VReCl6 (space group P31m) was studied in r2SCAN+U+rVV10, where its magnetic moment equals 0.00 μB per atom.

tetragonal MgSm₂Si₂ (space group P4/mbm) was studied in DFT (PBE) (remark: 4f moments left out), where its magnetic moment equals 0.00 μB per atom.

Within DFT (r2SCAN), rhombohedral Cr₃GaZn₂O₈ (space group R-3m) is found to have a largest atomic moment of 2.42 μB, a magnetisation of 0.00 T and a lead of parallel spins over the best other order of -26 meV per magnetic atom.

Mn2F7 (space group P21/m) was studied in r2SCAN+rVV10, where its magnetic moment equals 0.00 μB per atom.

CsBa2CrTe5 (space group Amm2) was studied in r2SCAN+rVV10 (remark: the magnetic order is undecided), where its magnetic moment equals 0.32 μB per atom.

Within DFT (PBE), cubic HgCs₂Se (space group Fm-3m) is found to have a formation energy of -0.78 eV per atom.

tetragonal RhSr₂H₅ (space group I4mm) was studied in r2SCAN+rVV10, where its formation energy equals -0.67 eV per atom.

Within r2SCAN+U+rVV10, rhombohedral manganese(II) titanate (space group R3c) is found to have a density of 4.69 g/cm³ and an energy above competing phases of 35 meV/atom. Experiment gives it a density of 4.68 g/cm³ (LiNbO3 structure (MnTiO3-II)).

Within DFT (r2SCAN), tetragonal Os₂LaSi₂B (space group P4/mmm) is found to have a shear modulus of 116 GPa and a Young's modulus of 288 GPa.

orthorhombic Al₂PtLu (space group Cmcm) was studied in DFT (PBEsol), where its formation energy equals -0.98 eV per atom.

Within DFT (r2SCAN), orthorhombic Pd₃K₂S₄ (space group Fddd) is found to have a volume of 23.5 Å³ per atom.

Within an optimally tuned hybrid (PBE-based, with a spin-orbit correction), hexagonal ThTl₂F₆ (space group P-62m) is found to have a calculated excess of the least direct gap over the band gap, by the optimally tuned hybrid of 0.00 eV.

tetragonal IrCaSi₃ (space group I4mm) was studied in DFT (r2SCAN), where its magnetic moment equals 0.00 μB per atom.

cubic Pd₄CeSb₁₂ (space group Im-3) was studied in DFT (r2SCAN), where its largest atomic moment equals 1.26 μB, its magnetisation equals 0.04 T and its size of the spin polarisation at Fermi level equals 2 %.

Within DFT (PBE), tetragonal Cu₂BaP₄ (space group I4/mmm) is found to have a shear modulus of 27 GPa and a Young's modulus of 73 GPa.

Within HSE06+D3, trigonal bismuth(III) oxide (space group P31c) is found to have a calculated least direct gap of 2.64 eV, a calculated band gap with spin-orbit coupling of 2.51 eV, a density of 10.33 g/cm³ and an energy above competing phases of 28 meV/atom. In the lab, Bi2O3 (α (bismite), P21/c) shows a density of 9.371 g/cm³ (298 K, X-ray density). In the lab, Bi2O3 (β, tetragonal, P-421c) shows a band gap of 2.58 eV. In the lab, Bi2O3 (δ) shows a band gap of 2.75 eV (indirect).